- O/Cu(100) with 23.7 O atoms nm⁻² adsorbed on the originally clean surface, simulation cell with a 1.01 nm² cross-section parallel to the surface: r²SCAN+rVV10 (remark: a rebuilt layer, which a real surface needn't reach; from a provisional projection; its electronic state is in doubt; r2SCAN+rVV10's magnetism here may be an artefact) mean ICOHP per O–Cu bond for added O coordinated to 4 Cu and lying more than 0.6 Å below at least one of them -2.42 eV, mean oxygen–copper bond order from ICOBI for added oxygen that is 4-fold coordinated by copper and sits over 0.6 Å below at least one of those atoms 0.29